interstitial H atom near the interface of Al$_2$SiO$_5$ with GaN(0001), 1.8 Å inside the amorphous Al$_2$SiO$_5$ from interface 1, where it meets the Ga face (0001) of GaN, charge +1 geometry bonded to 1 O, charge -1 geometry bonded to 1 Si by r2SCAN (remark: one site in one model; shallow levels aren't counted; includes a wider rearrangement of the stack; its depth differs with its charge) → stable charge state at the VBM of GaN 1 e, stable charge state for the Fermi level at the GaN conduction band minimum -1 e
O on N's site with added H near the interface of Al2O3 on GaN(0001), d = 4.1 Å into GaN, interface 1: Ga-polar GaN(0001)/Al$_2$O$_3$ by r2SCAN (remark: one site in one model; shallow levels aren't counted; the passivant doesn't stay bonded at the defect; its depth differs with its charge) → stable charge state at the VBM of GaN 2 e, stable charge state for the Fermi level at the GaN conduction band minimum 0.00 e
N vacancy with added F near the interface of Si$_3$N$_4$ on the polar faces of GaN, Si$_3$N$_4$/GaN interface #1 (Ga-polar, (0001)), 1.5 Å on the amorphous Si$_3$N$_4$ side by r2SCAN (remark: one site in one model; shallow levels aren't counted; the defect moves or rebonds away from this site) → stable charge state at the VBM of GaN 2 e, stable charge state for the Fermi level at the GaN conduction band minimum 0.00 e
N vacancy with added Cl near the SiO$_2$/GaN(1-100) interface, 0.5 Å from interface 1 on the GaN side by TASK (remark: one site in one model; shallow levels aren't counted; includes a wider rearrangement of the stack; its depth differs with its charge) → stable charge state at the VBM of GaN 2 e, stable charge state for the Fermi level at the GaN conduction band minimum 0.00 e
vacant Al site close to the coherent, pseudomorphic Al$_{0.5}$Ga$_{0.5}$N/GaN(0001) interface, 1.0 Å into the Al$_{0.5}$Ga$_{0.5}$N from interface 2, the N-face (000-1) of GaN against Al$_{0.5}$Ga$_{0.5}$N, site bonded to 4 N by HSE06 (remark: one site in one model; shallow levels aren't counted; the defect moves or rebonds away from this site) → stable charge state at the VBM of GaN 3 e, stable charge state for the Fermi level at the GaN conduction band minimum -3 e